DFT results

Ba₂SrAu₃Zn₆Ga₃ [Fmm2, No. 42] | DFT-r2SCAN | mean separation ⟨d⟩ between strontium and its 18 closest neighbors: 3.509 Å